First-principles data

formula; symmetry; system; method; remark; electron affinity [eV]; expt.
ZnSiN₂; P3m1, No. 156; (112̄0) surface, 4.6 Å thick; PBE; -; 4.5; -
BiSb₃Se₂Te₄; Pm, No. 6; 2D sheet, 2-layer stack; HSE06@PBE; doubtful; 3.9; -
Be2BiI; P3m1; (11-20) surface, 8.2 Å film; PBE; doubtful: the cells may differ in a second way, such as a distortion that only some of them made, so their differences needn't come from the stated change; 3.7; -
CsRbO2; Imm2; (100) surface, 8.4 Å film; PBE+D3; -; 0.9; -
ScGaN₂; P3m1, No. 156; (112̄0) surface, 6.7 Å thick; PBEsol; -; 2.5; -
galena (PbS); -; (001) surface, 5.9 Å thick; PBEsol; -; 2.9; PbS (Fm-3m): electron affinity = 4.6 eV (300 K)
BiSb₃Te₆; Cm, No. 8; 2D sheet, 1 ML; PBE+D3; -; 4.2; -
Ga3ScAl2N6; P31m; (10-10) surface, 9.7 Å film; PBEsol; -; 3.7; -
AlTaN₂O; Cc, No. 9; (010) surface, 6.1 Å thick; B3LYP; -; 3.3; -
monoclinic HfO₂; P2₁/c, No. 14; (010) surface, 10.3 Å thick; PBEsol; -; 1.8; HfO2 (phase not stated): electron affinity = 2.7 eV
wurtzite ZnSe; P63mc; (11-20) surface, 8.1 Å film; LDA; -; 3.7; ZnSe (F-43m): electron affinity = 4.09 eV (approximate value)
SnGeSe2; P21/m; sheet, 2 layers; HSE06@PBE; -; 3.8; -
CdP2; Pna21; (010) surface, 5.5 Å film; r2SCAN; -; 3.4; -
MgZnO₂; P3m1, No. 156; (112̄0) surface, 8.2 Å thick; PBE; -; 3.7; -
Pt₄SeS₅Te₂; -; 2D sheet; LDA; doubtful; 5.2; -
ScInN₂; P4/mmm, No. 123; (110) surface, 4.6 Å thick; revPBE; -; 3.4; -
HfSSe; Cm; sheet, 1 layer; PBE+D3(BJ); -; 5.0; -
beta-GaAlO₃; -; (001) surface, 11.0 Å thick; PBE0@PBE; -; 4.4; -
Al₂TeSe; R3m, No. 160; 2D sheet, 3-layer stack; LDA+SOC; doubtful; 4.4; -
TiSiO₄; Cmmm, No. 65; (100) surface, 9.4 Å thick; PBE; -; 6.8; -
InN; -; (112̄0) surface, 5.3 Å thick; PBEsol; -; 4.9; InN (P63mc): electron affinity = 5.8 eV (approximate)
In₂SeS; R3m, No. 160; 2D sheet, 3-layer stack; PBE0@PBE; doubtful; 4.5; -
In₄TeSe₂S; Cm, No. 8; 2D sheet, 1 ML; PBE+D3(BJ); doubtful; 4.2; -
w-BN; -; (101̄0) surface, 11.1 Å thick; HSE06@PBE; -; 2.0; BN (cubic, F-43m): electron affinity = -0.3 eV